First-principles data

tetragonal magnesium zinc oxide (Mg₅Zn₂O₇) [I4/mmm, tetragonal], pressure: 5 GPa / DFT (PBEsol) / lowest optical phonon at the zone centre (negative if imaginary) 99.14 cm⁻¹ / mean lattice thermal conductivity at 300 K 21.93 W/(m K) / lattice thermal conductivity across the c axis at 300 K 24.74 W/(m K) / mean lattice thermal conductivity at 300 K with a single isotope of each element 22.76 W/(m K)
trigonal ordered Sn₀.₂₅Ge₁.₇₅C [P3m1, trigonal] / PET-MAD-S 1.6 (machine-learned potential) / lowest optical phonon at the zone centre (negative if imaginary) 51.17 cm⁻¹
rhombohedral B₂GeO₆Pb [R3̄, rhombohedral], cell parameters taken from CaB₂GeO₆ / DFT (r2SCAN) / lowest optical phonon at the zone centre (negative if imaginary) 113.8 cm⁻¹
TaTiNb4Si4 [P4/m], +1% biaxial strain in the (001) plane / DFT (PBEsol) / lowest optical phonon at the zone centre (negative if imaginary) 111.3 cm⁻¹
orthorhombic intermetallic HfSc₃Co₂ [Fmm2, orthorhombic] / DFT (r2SCAN) / lowest optical phonon at the zone centre (negative if imaginary) 102.7 cm⁻¹
trigonal intermetallic AuPbBi [P3m1, trigonal] / PET-OMat-S (machine-learned potential) / lowest optical phonon at the zone centre (negative if imaginary) 65.20 cm⁻¹
monoclinic BrI₂ [C2, monoclinic] / MACE-MPA-0+D3(BJ) (machine-learned potential) / lowest optical phonon at the zone centre (negative if imaginary) 21.19 cm⁻¹
orthorhombic iron aluminum vanadium silicide (Fe₆Al₃VSi₂) [Cmmm, orthorhombic], uniaxial strain ∥ [001]: +1.6% / DFT (PBEsol) / lowest optical phonon at the zone centre (negative if imaginary) 187.8 cm⁻¹
hexagonal tungsten hydride (WH) [P6₃/mmc, hexagonal] / hybrid DFT (HSE06) / lowest optical phonon at the zone centre (negative if imaginary) 146.2 cm⁻¹
monoclinic Ba₃F₃N [P2₁/m, monoclinic] / PET-MAD-S 1.6 (machine-learned potential) / lowest optical phonon at the zone centre (negative if imaginary) 44.05 cm⁻¹
tetragonal intermetallic Zr₄NiCu [P4/mmm, tetragonal] / MACE-MPA-0 (machine-learned potential) / lowest optical phonon at the zone centre (negative if imaginary) 74.79 cm⁻¹
orthorhombic lead zinc sulfide (PbZnS₂) [Pmn2₁, orthorhombic] / DFT (PBEsol) / lowest optical phonon at the zone centre (negative if imaginary) 30.73 cm⁻¹ / mean electronic relative permittivity 8.011 / long-wavelength refractive index (mean over directions) 2.830
rhombohedral Al₂In₃P₂Sb₃ [R3m, rhombohedral] / PET-MAD-S 1.6 (machine-learned potential) / lowest optical phonon at the zone centre (negative if imaginary) 27.09 cm⁻¹
InGa3Te2S2 [P3m1], +1.12% shear strain between [1-100] and [11-20] / r2SCAN+D3(BJ) / lowest optical phonon at the zone centre (negative if imaginary) 19.55 cm⁻¹
tetragonal cadmium lead nitride (CdPbN₂) [I4̄2d, tetragonal] / WC / lowest optical phonon at the zone centre (negative if imaginary) 82.21 cm⁻¹
Cr2O [P-3m1] / hybrid DFT (HSE06) (remark: not the ground state; doubtful) / lowest optical phonon at the zone centre (negative if imaginary) 74.03 cm⁻¹
monoclinic strontium titanium niobium oxide (SrTiNb₂O₈) [C2/m, monoclinic], cell parameters taken from SrGeNb₂O₈ / hybrid DFT (HSE06) / lowest optical phonon at the zone centre (negative if imaginary) 56.66 cm⁻¹
trigonal In₂NP [P3m1, trigonal] / DFT (r2SCAN) / lowest optical phonon at the zone centre (negative if imaginary) 42.56 cm⁻¹
orthorhombic beryllium zinc sulfide (BeZn₂S₃) [Imm2, orthorhombic], pressure: 9 GPa / r2SCAN+D3(BJ)-ATM / lowest optical phonon at the zone centre (negative if imaginary) 87.32 cm⁻¹ / mean electronic relative permittivity 5.412 / long-wavelength refractive index (mean over directions) 2.326
tetragonal CaGeN [P4/nmm, tetragonal], under uniaxial strain of +3% in the [001] direction, other dimensions fixed / HISS / lowest optical phonon at the zone centre (negative if imaginary) 132.8 cm⁻¹
orthorhombic ordered Ga₀.₇₅Al₀.₂₅Sb [Amm2, orthorhombic], uniaxial strain ∥ [001]: -1.2% / DFT (LDA) / lowest optical phonon at the zone centre (negative if imaginary) 40.05 cm⁻¹
tetragonal Al₂GeS [I4̄2d, tetragonal] / SG4 / lowest optical phonon at the zone centre (negative if imaginary) 79.51 cm⁻¹ / mean electronic relative permittivity 10.89 / long-wavelength refractive index (mean over directions) 3.299
tetragonal magnesium indium telluride (MgIn₂Te₄) [I4/m, tetragonal] / hybrid DFT (HSE06) / lowest optical phonon at the zone centre (negative if imaginary) 46.47 cm⁻¹
Ru [Pm-3n] / DFT (PBEsol) / lowest optical phonon at the zone centre (negative if imaginary) 37.47 cm⁻¹
Na3NbS2Se2 [Fmm2] / DFT (PBEsol) / lowest optical phonon at the zone centre (negative if imaginary) 61.71 cm⁻¹ / mean electronic relative permittivity 5.943 / long-wavelength refractive index (mean over directions) 2.438
orthorhombic intermetallic La₃In₂ [Immm, orthorhombic] / hybrid DFT (HSE06) / lowest optical phonon at the zone centre (negative if imaginary) 10.20 cm⁻¹
trigonal AsO₆SbSr [P312, trigonal] / DFT (r2SCAN) / lowest optical phonon at the zone centre (negative if imaginary) 127.7 cm⁻¹ / mean electronic relative permittivity 3.265 / long-wavelength refractive index (mean over directions) 1.807 / birefringence (extraordinary less ordinary index) -0.168
anti-Ruddlesden–Popper Bi₂Ca₄O, shear strain of +4.5% between the [100] and [001] directions / r2SCAN+D3(BJ)-ATM / lowest optical phonon at the zone centre (negative if imaginary) 62.74 cm⁻¹ / mean electronic relative permittivity 8.751 / long-wavelength refractive index (mean over directions) 2.958
trigonal intermetallic Mo₂Ru₃Ni [P3m1, trigonal], shear strain of +2.25% between the [112̄0] and [11̄00] directions / DFT (PBEsol) / lowest optical phonon at the zone centre (negative if imaginary) 66.62 cm⁻¹
orthorhombic tin tantalum germanide (SnTaGe₂) [Pmc2₁, orthorhombic] / DFT (r2SCAN) / lowest optical phonon at the zone centre (negative if imaginary) 19.17 cm⁻¹
orthorhombic GdO₃Sc, uniaxial strain ∥ [001]: -3% / HISS / lowest optical phonon at the zone centre (negative if imaginary) 89.25 cm⁻¹
cubic intermetallic Mn₃Pt [Pm3̄m, cubic], biaxially strained by +3% in the (110) plane, cell otherwise fixed / DFT (PBEsol) (remark: doubtful) / lowest optical phonon at the zone centre (negative if imaginary) 129.8 cm⁻¹